First-principles data

clean Cu(111) compared with amorphous HfO<sub>2</sub> with an OH density of 6.7 nm⁻², initial uptake of tetrakis(tert-butoxo)hafnium after the inhibitor bis(dimethylamino)dimethylsilane (100 Pa; a layer with a one-molecule gap in each cell wherever it stays), precursor at 10 Pa
functional: transition-state theory on r2SCAN+rVV10 (no better than guessing on published processes)
remark: this method missed its lab check on sticking probabilities; first steps on ideal surfaces, not a film's selectivity; one patch of a glass that a learned potential made; this approach missed its lab check on selectivity; uptake on HfO2 is rough
decadic logarithm of the uptake rate ratio r(Cu(111))/r(HfO<sub>2</sub>) at 150 °C: 0.0
decadic logarithm of the uptake rate ratio r(Cu(111))/r(HfO<sub>2</sub>) at 250 °C: 0.2